Within PBEsol+DMFT, the point defect Mg_{Al} in manganese aluminum boride MAB phase (on 1 of 5 sublattice sites) is found to have a largest lasting moment of a d shell in the paramagnet of 0.521 μB and a largest instantaneous moment of a d shell of 1.890 μB.
Within HISS+SOC, the La3AuS6(110) surface (P-1, No. 2) (thickness t = 3.6 Å) is found to have a calculated smallest direct gap of 2.268 eV.
Within r2SCAN+SOC, CaCu2As2 (P-3m1, No. 164) (remark: doubtful: it includes the strain energy of another functional's geometry) is found to have a formation energy of -0.52 eV per atom.
Cr2Fe5 (I4/mmm) was studied in DFT-PBEsol, where its density of states within about 0.4 eV of the Fermi level equals 0.995 states/eV per atom, its spin polarisation near the Fermi level equals 20.67 % and its largest spin moment on one atom equals 2.335 μB.
Within r2SCAN+SOC, ordered Sr0.5Ca1.5PtCuAl4 (Cm, No. 8) (remark: doubtful: it includes the strain energy of another functional's geometry) is found to have an energy of mixing from Sr2PtCuAl4 and Ca2PtCuAl4 in the Amm2 structure of 7.325 meV/atom.
The point defect Sb_{Ga}^× (site 1 of 2) in ordered Ga0.5Al0.5Sb (C222, No. 21) (supercell size: 24 atoms, reference: pure elements) was studied in DFT-r2SCAN, where its formation energy equals 2.06 eV.
Within GAM, the point defect Bi_{Sn} in La3SnO3 (C2/m, No. 12) (on 1 of 4 sublattice sites) (remark: doubtful: the average over energy may be far from the value at the Fermi level itself, and can even change the other way) is found to have a density of states within about 0.4 eV of the Fermi level of 0.257 states/eV per atom.
Ca2Ti2SO5 (Fmm2, No. 42) was studied in MACE-MPA-0 (machine-learned potential), where its volume equals 14.4 Å³ per atom.
the YAu4Zn3(10-10) surface (R-3m, No. 166) (thickness t = 3.8 Å) was studied in DFT-r2SCAN (remark: doubtful: it includes the strain energy of another functional's geometry), where its surface energy equals 1.06 J/m².
Within DFT-HSE06, the (11-20) surface of Pb3SnS3Se (R3m) (4.2 Å film) is found to have a mean distance to the nearest neighbour of 2.686 Å, a distance between the film's outermost nuclei of 2.206 Å and a shortest distance between two atoms of 2.582 Å.
Within DFT-r2SCAN, the GeSi6C(11-20) surface (R3m, No. 160) (thickness t = 9.2 Å) is found to have a mean distance to the nearest neighbour of 2.169 Å, a distance between the film's outermost nuclei of 8.331 Å and a shortest distance between two atoms of 1.787 Å.
The (100) surface of YRhAu2 (I-4m2) (6.2 Å film) was studied in DFT-PBEsol, where its calculated band gap equals 0.00 eV.
The point defect In_{Ga} (site 3 of 3) in Sr2IrPt3Ga4 (C222, No. 21) (on 1 of 12 sublattice sites) was studied in DFT-HSE06 (remark: doubtful: it includes the strain energy of another functional's geometry), where its substitution energy equals 0.84 eV.
Within HSE06+D3, a 2D sheet of ZrTeS4 (P2/m, No. 10) (3L) is found to have an ionization potential of 6.24 eV.
the NbPd(110) surface (P4/mmm, No. 123) (thickness t = 5.9 Å) was studied in BLYP, where its work function equals 4.00 eV.
Pt2CuZn (R-3m, No. 166) was studied in DFT-r2SCAN, where its lattice constant a equals 2.789 Å and its lattice constant c equals 25.02 Å.